Computed values

r2SCAN gives cleavage through a sheet of B on Si sites in the (111) plane of CoSi2 (Fm-3m) (fluorite-type structure, 2.05 B per nm² or 1 per 4 primitive cells of the plane, neutral cell, cut between atomic planes 1.53 Å apart, with Si outermost on both sides) a normal traction Tn at rigid opening δ = 0.25 Å of 27.0 GPa, a normal traction Tn at rigid opening δ = 0.45 Å of 31.2 GPa, a normal traction Tn at rigid opening δ = 0.65 Å of 28.0 GPa, a normal traction Tn at rigid opening δ = 0.9 Å of 21.4 GPa, a normal traction Tn at rigid opening δ = 1.4 Å of 10.3 GPa and a normal traction Tn at rigid opening δ = 2.2 Å of 3.23 GPa.

ωB97X-D3(BJ) predicts that the product complex of the gas-phase protolysis Rh(EtCp)(CO)2 + CH3SH → Rh(CH3S)(CO)2 + EtCpH (singlet; EtCpH: 1-ethylcyclopentadiene) has a distance between the H and C atoms that become bonded in the reaction of 1.10 Å and a Mayer bond index of the H-C bond that the reaction creates of 0.92.

r²SCAN ΔSCF on r²SCAN+rVV10 geometries gives an N atom (bonded to 2 C and Zr) of intact adsorbed ZrCp(NMe2)3 on clean Ru(0001) surface (coverage 0.99 per nm²) (remark: not checked against measurements; partly dissociated, with a bond stretched by over 18%) an initial-state part of the N 1s shift (relative to N bonded to 2 C and Zr in gaseous ZrCp(NMe2)3, a mean over 3 such atoms, after adding the adsorbate-free surface's work function) of 1.85 eV.

r²SCAN with HSE06 band edges gives a Ta interstitial (Ta_i) in zinc-blende ZnS (F-43m) (in the growth that favours it most, with chemical potentials relative to the elements of -0.25 eV for Ta) (remark: a lower state may be missing; not checked against measurements) a defect formation energy at the valence band maximum (q = +2) of 1.05 eV, a defect formation energy at the valence band maximum (q = +1) of 3.27 eV, a defect formation energy at the valence band maximum (q = 0) of 6.29 eV, a defect formation energy at the valence band maximum (q = -1) of 9.21 eV and a defect formation energy E^f for a mid-gap Fermi level of 4.43 eV.

rev-vdW-DF2 predicts that the sublimation In2(mmp)2(Me)4(s) → In2(mmp)2(Me)4(g) (molecular crystal, space group P21/c, 2 formula units per primitive cell) (remark: this method missed its lab check on differences between like compounds) has a zero-point energy change on sublimation of -3.0 kJ mol⁻¹.

rev-vdW-DF2 predicts that Si3H8 on CH3-covered, Si-terminated TaSi2(10-12) (CH3 coverage 7.9 nm⁻²) (1.53 nm² cell) (remark: the surface itself rearranges; the layer rearranges into a lower form than its reference; an adsorbed state may be short-lived; it may split as it lands; the layer has a lower arrangement that the search missed) has a total net Bader charge summed over the adsorbate atoms of 0.01 e, an adsorbate-induced work function change of -0.02 eV and an upper end of the adsorbate's harmonic vibrational spectrum of 2161 1/cm.

harmonic transition-state theory on RPBE//rev-vdW-DF2 predicts that the reaction CHNC* → CH* + CN* on Pt(111) has a log10 k_fwd (s⁻¹) at 200 °C of 2.1, a log10 k_fwd (s⁻¹) at 300 °C of 4.0, a log10 k_fwd (s⁻¹) at 400 °C of 5.4 and a log10 of the reverse rate constant in s⁻¹ at 300 °C, per site at unit coverages of 0.1.

r2SCAN gives a Zn atom (bonded to 4 O; 3.09 Å from the defect) at interstitial H (charge -1; as H on metal; nearest metals Zn at 1.6 Å, Zn at 1.7 Å, Zn at 3.1 Å, Zn at 3.5 Å and Ga at 3.5 Å) in amorphous gallium zinc oxide with an atomic Ga:Zn ratio of 1:5 (remark: not checked against measurements; a learned potential made the glass; usually not the lowest form at this charge; includes a lasting rearrangement of the glass; without the cell's charged background, about 0.2 eV higher per unit of positive charge; with the core hole its sign may differ) an initial-state ΔBE(Zn 1s) vs. the Zn mean in the defect-free film of -0.30 eV and an initial-state ΔBE(Zn 1s) vs. the same atom without the defect of -0.20 eV.

r²SCAN-D4//PBE0-D3(BJ) predicts that the gas-phase reaction CHCCHCCO → CHCCCCO + H has a ΔH_298K of reaction of 309.8 kJ mol⁻¹.

r2SCAN gives one impact of a neutral 25 eV Ne atom on amorphous SiO2 with 1.4 free OH per nm² (incident along the normal, aimed at a point 0.1 Å from the highest Si atom, on a line that passes 1.28 Å from O at the top and 1.96 Å from H 0.1 Å above the top, slab at 0 K, at the moment of the greatest force on the projectile) (remark: not checked against measurements; one trajectory, not a mean; a learned potential made the glass) a potential energy change ΔE_pot from the resting slab and far-off projectile of 13.09 eV.

DD-RSH-CAM predicts that substitutional Ca on the Al site (CaAl) in luzonite AlAs4Ga3 (P-43m) (an ordered alloy) (remark: not converged with the cell's size; this method missed its lab check on levels) has a no-phonon line energy for electron trapping by the defect in charge state 0 of 1.62 eV, a reorganisation energy λ for electron capture by a centre of charge 0 of 0.20 eV, a ⟨ħω⟩ (e⁻ capture, initial q = 0) of 19 meV, a lower bound on the Huang–Rhys factor S for electron capture in charge state 0 of 10.7, a classical barrier height Eb for radiationless electron capture at defect charge 0 of 2.49 eV and a peak emission energy Eem for electron capture at charge 0 (if radiative) of 1.42 eV.

rev-vdW-DF2 predicts that Zr(C2H5)Br3* + H* ⟶ ZrBr3* + C2H6* on the Al-terminated (110) slab of ZrAl3 in the D0₂₃ structure (remark: this method puts whole depositions too far uphill) has a reaction energy for separately adsorbed reactants and products of 0.21 eV.

RPBE//r²SCAN+rVV10 gives the reaction PH3(g) → PH2* + H* (dissociative adsorption) at the two atoms of one dimer (bare As and bare As) on β phase of the c(4×4) reconstruction of clean AlAs(001) (the dimer is the middle one of its block, 1.28 nm² cell) (remark: r2SCAN+rVV10 missed its lab check on barriers; other bonds change too) an activation energy of the backward reaction of 0.57 eV.

RPBE gives Si diffusion along the Σ5 (310)[001] symmetric tilt grain boundary in fcc Rh (remark: the same calculation in r2SCAN missed its lab check; may depend on the cell's width) a barrier to silicon migration by an interstitial or interstitialcy mechanism along [001] of 1.45 eV and a barrier to silicon migration by an interstitial or interstitialcy mechanism along [1-30] of 1.73 eV.

TASK on r²SCAN geometries gives N-site-doped GaN (P63mc, [Cl]/([Cl]+[N]) = 2.78%, N_Cl = 1.2×10²¹ cm⁻³) (periodic array of neutral dopants, at the undoped r2SCAN lattice, no spin-orbit coupling) (remark: not checked against measurements) a doped-to-undoped band velocity ratio at the Fermi surface, corrected for supercell band folding of 0.92, a spectral weight of the unfolded band at the Fermi surface of 77 %, a contribution of chlorine orbitals to the band on the Fermi surface (FS) of 0.7 % and a host band weight on the substitution site before doping (at the Fermi surface) of 1.7 %.

r²SCAN+rVV10//rev-vdW-DF2 gives the reaction Ti(CH3CH(CH3)O)(CH3C(CH3)O)* → Ti(CH3CH(CH3)O)* + CH3C(CH3)O* on Si/Ti-terminated Ti5Si3(0001) (remark: the same calculation in rev-vdW-DF2 missed its lab check; run without spin, with rev-vdW-DF2's change with spin added; the program warned about an electronic state; the saddle has no imaginary mode on a rigid slab) an intrinsic activation energy of the surface step, from the adsorbed reactant of 0.54 eV.

rev-vdW-DF2 gives bulk solid Os3(CO)10H2 (molecular crystal, space group P-1, 2 formula units per primitive cell) (remark: this method missed its lab check on differences between like compounds) a zero-point energy change on sublimation of -4.1 kJ mol⁻¹.

HSE06 gives silicon atom replacing tungsten next to a missing selenium atom in a free-standing 2H-WSe2 monolayer (remark: a lower bound, as the guest's own compounds aren't counted; not checked against measurements) a formation energy at q = 0 under tungsten-rich conditions with diamond-cubic silicon as the Si source of 4.18 eV and a formation energy at q = 0 under selenium-rich conditions with diamond-cubic silicon as the Si source of 3.21 eV.

r2SCAN predicts that an O atom (bonded to 2 Ga and 1 Zn; 2.90 Å from the defect) at an O vacancy with one H 2.1 Å away (charge -1; as H on metal; the missing O was bonded to 1 Ga and 3 Zn; the metals nearest to the vacant site are Ga at 1.7 Å, Zn at 1.8 Å, Zn at 2.0 Å, Zn at 2.6 Å and Zn at 2.7 Å) in amorphous InGaZnO4 (cooled at 270 K/ps) (remark: such values missed their lab check; a learned potential made the glass; it may ionize in a larger cell; metals trap two of the electrons, and in HSE06 such forms are almost never as stable as charge +1; includes a lasting rearrangement of the glass) has a ¹⁷O NMR quadrupolar coupling parameter C_Q of 4.89 MHz and a ηQ of 0.77.

r2SCAN gives Be diffusion via vacancies in RuTi (Pm-3m) (on Ti's site, paired with a vacancy of Ti) (remark: this method missed its lab check; may not be converged with the cell's size; an upper bound) an activation energy of diffusion at a fixed vacancy concentration of 3.02 eV.

PBEsol ΔSCF on HSE06 geometries gives an O atom (bonded to 1 Ga at 1.82 Å and 2 Zn at 2.00 to 2.05 Å; 2.6 Å from the defect's centre; 6.8 Å into the amorphous InGaZnO4 from the interface) at W on Ga's site with added H (charge +3; spin moment 1 μB; 6.8 Å into the amorphous InGaZnO4 from the interface) in a stack of all-amorphous SiO2-on-InGaZnO4 stack (remark: atoms' shifts narrowly missed their lab check; one small model of the interface; includes a wider rearrangement of the stack; an unsure alignment) an oxygen 1s chemical shift excluding final-state screening, referred to the average photoemission line inside the amorphous InGaZnO4 film without the defect of 0.75 eV and an O 1s binding energy shift arising from final-state effects, relative to the average line inside the amorphous InGaZnO4 in the absence of the defect of 0.06 eV.

PBEsol ΔSCF on r²SCAN+rVV10 geometries predicts that a Cl atom (bonded to Mo) of intact adsorbed MoO2Cl2 on clean Cu(100) surface (coverage 0.99 per nm²) (remark: not checked against measurements; at best metastable, as a reacted form is lower; a charge-transfer final state, so the main line may lie higher) has a ΔBE(Cl 2p3/2) vs. Cl bonded to Mo in MoO2Cl2(g) (adsorbate-free surface work function Φ added) of -3.39 eV.

rev-vdW-DF2 predicts that F-for-Se substitution in suspended single-layer GeSe with puckered (phosphorene-like) structure (remark: the same atoms are lower as another defect; an unsure charge correction; such values missed their lab check) has an E(-1/-2) - E_VBM of 1.54 eV, an E_CBM - E(-1/-2) of -0.35 eV and an absolute (-1/-2) transition level (vacuum level = 0) of -3.17 eV.

binary-encounter-Bethe (BEB) theory on G0W0 levels//ωB97X-D3(BJ) predicts that gaseous WSF2 (name: difluorosulfidotungsten) (remark: not checked against measurements) has a total electron-impact ionization cross section at 70 eV of 10.8 Å², a total electron-impact ionization cross section at 100 eV of 10.7 Å², a total electron-impact ionization cross section at 200 eV of 8.76 Å², a total electron-impact ionization cross section at 500 eV of 5.33 Å² and a total electron-impact ionization cross section at 1000 eV of 3.29 Å².

PBE0-D3(BJ)//ωB97X-D3(BJ) predicts that gaseous Cr(CO)4(PH3) (name: tetracarbonyl(phosphine)chromium) (remark: not checked against measurements) has a vertical EA of 1.49 eV, an adiabatic electron affinity (AEA) of 1.78 eV and a VDE of the anion of 2.08 eV.

r²SCAN+rVV10 predicts that a gain peak (mostly the O-H stretch of hydrogen-bonded OH bonded to two Hf; the 2nd highest in wavenumber of 3 such) in the infrared difference spectrum (after less before, reacting groups only, field normal to the surface, 20 cm-1 line width) of the step O-H* + TiCl4 → O-TiCl3* + HCl on hydroxylated m-HfO2(-111) with 2.3 terminal and 2.3 bridging OH groups per nm² (1.3 nm² cell) (remark: not checked against measurements; the product may have lower forms) has a gain in integrated IR intensity per cell, taken as that of one line of matching height of 17 km/mol.

r²SCAN+rVV10 gives indium-doped wurtzite ZnO (8.33% of the cation sites) with 4.17% compensating cation vacancies (stress-free, one quasi-random Zn42In4O48 cell) an effective coordination number around Zn of 4.0, a mean bond length around Zn of 1.968 Å, an effective coordination number around In of 4.2, a mean bond length around In of 2.081 Å, an effective coordination number around O of 3.8 and a mean bond length around O of 1.975 Å.

LAK on r²SCAN geometries predicts that 3C-SiC (F-43m) with Zn on 1.56% of the C sites (7.6×10²⁰ cm⁻³) (periodic array of neutral dopants, at the undoped r2SCAN lattice, no spin-orbit coupling) (remark: not checked against measurements) has a calculated mean energy of the lowest minority-spin Zn p level in the gap (above the valence band edge) of 2.02 eV, a calculated bottom of the lowest minority-spin Zn p level in the gap (above the valence band edge) of 1.77 eV, a calculated top of the lowest minority-spin Zn p level in the gap (above the valence band edge) of 2.31 eV, a filling of the lowest minority-spin Zn p level in the gap of 51 % and a share on Zn of the lowest minority-spin Zn p level in the gap of 28 %.

HSE06 predicts that substitutional Os on the Zr site (OsZr) in monoclinic zirconium dioxide (charge 0, spin 1, about C1 symmetry, nucleus: O with 1 Os at 1.92 Å and 2 Zr at 2.08 to 2.22 Å, 1.92 Å from the atom with the most spin) has a ¹⁷O A-tensor eigenvalue of smallest magnitude of 7.39 MHz, an oxygen-17 hyperfine interaction tensor eigenvalue with the middle absolute value of -9.39 MHz, a principal component of A(¹⁷O) with the largest absolute value of -14.8 MHz and a core spin-polarisation contribution to A_iso(¹⁷O) of 8.67 MHz.

r²SCAN with HSE06 band edges predicts that Sr on Al's site in InAlP2 (P-4m2) (remark: such peaks were too low in GaN; this method missed its lab check on levels) has a peak emission energy Eem for electron capture at charge 0 (if radiative) of 1.46 eV.

HSE06 on r²SCAN geometries gives an O atom (bonded to 2 In and 1 Ga; 2.23 Å from the defect) at an O vacancy (charge +2; the missing O was bonded to 3 In and 1 Ga; nearest metals Ga at 2.0 Å, In at 2.3 Å, In at 2.7 Å, In at 2.8 Å and In at 3.1 Å) in amorphous indium gallium oxide with an atomic In:Ga ratio of 3:1 (remark: such values missed their lab check; a learned potential made the glass) a ¹⁷O NMR quadrupolar coupling parameter C_Q of -4.31 MHz.

LAK with a full core hole on r²SCAN geometries gives an O atom (neighbours Ga at 1.82 Å (which has 4 O), Zn at 2.04 Å (4 O), In at 2.07 Å (5 O)) in a-InGaZnO (In:Ga:Zn = 1:3:2) (defect-free, quenched sample 7, 1 eV broadening, energy scale calibrated to ZnO's measured peak) (remark: such values missed their lab check; a learned potential made the glass) an oxygen K-edge XAS onset (0.25 Mb cross-section threshold) of 531.60 eV, an O K-edge XAS centroid (528–548 eV) of 538.56 eV, an O K-edge XAS peak position (1st of 4 peaks) of 533.0 eV, a hν at the 2nd of 4 O K-edge absorption maxima of 537.0 eV, an energy position of peak 3 of 4 in the O K-edge absorption spectrum of 539.6 eV and an energy of the 4th of 4 peaks in the oxygen K-edge X-ray absorption spectrum of 546.1 eV.